DFT results

| Compound | Theory | a [angstrom] | Cell length c [angstrom] |
|---|---|---|---|
| R8 Ge | DFT (PBE) | 10.01 | 5.981 |